Calculated properties

Crystal; Space group; Case; Method; Remark; Result; experiment
ZrCu2Hg; Fm-3m; -; PBEsol+SOC; -; ΔH_f -0.24 eV per atom; -
Ta3CuZn2; P4/mmm; -; hybrid DFT (HSE06); -; volume 15.6 Å³ per atom; -
SrRhF6; R-3; -; DFT (r2SCAN); without LO-TO splitting; highest optical phonon frequency at Γ 600 cm^-1; -
La4Pt4I3Br; Cm; -; PET-OMat-S+D3(BJ) (machine-learned potential); -; volume 31.2 Å³ per atom; -
MgMo2Rh3; P4/mmm; -; SevenNet-l3i5 (machine-learned potential); -; "C44 87.81 GPa; Poisson's ratio (Voigt–Reuss–Hill average) 0.330; aggregate compressional wave velocity V_P 5.156 km/s; aggregate shear-wave velocity V_S 2.595 km/s; Debye temperature Θ_D from the average sound velocity 349.8 K"; -
MgAg2SnS4; I-42m; -; r²SCAN+D3(BJ); -; electron band mass 0.20 mₑ; -
AgPdSn; Amm2; -; DFT-PBEsol; -; ΔH_f -0.24 eV per atom; -
NiCu3; P4/mmm; -; HISS; -; calculated electronic band gap 0.00 eV; Cu0.75Ni0.25 (alloy, Fm-3m): band gap 0 eV (metallic, no gap)
Ba2TlTaO6; Fm-3m; -; r²SCAN+D3(BJ)-ATM; -; ΔH_f -2.72 eV per atom; -
Sc2Ru3Ni; R-3m; -; DFT-PBEsol; -; "C33 313.9 GPa; C44 69.07 GPa; Drude ħω_p (rms average over x, y and z) 3.497 eV; ħω_p,ab 4.087 eV; free-carrier plasma energy in the c direction 1.814 eV; bulk resistivity × MFP, directional mean 16.22 10⁻¹⁶ Ω m²"; -
Li7AgO4; P-43m; -; HSE06+BSE; -; "ground-state direct-exciton binding energy 0.898 eV; optical gap (lowest bright exciton) 3.301 eV; index of refraction n at a wavelength of 589 nm accounting for electron-hole attraction 1.929"; -
Pb5SnS2Te4; Pm; (100) biaxial strain, ε = -3.6%; PET-OMAD-S (machine-learned potential); -; volume 29.3 Å³ per atom; -
La2PtCuC; P4/mmm; -; N12; -; density of states within about 0.2 eV of the Fermi energy 0.819 states/eV per atom; -
Pd2AuIn3; P-3m1; -; SevenNet-0 (machine-learned potential); -; lowest ω_opt(Γ) (< 0 if imaginary) 32.75 cm^-1; -
In3Al2N3P2; R3m; fixed Ga3Al2N3P2 cell; hybrid DFT (HSE06); -; density of states within about 0.2 eV of the Fermi energy 0.060 states/eV per atom; -
AgYSSe; R3m; -; PBEsol+D3(BJ)+SOC; without LO-TO splitting; highest optical phonon frequency at Γ 249 cm^-1; -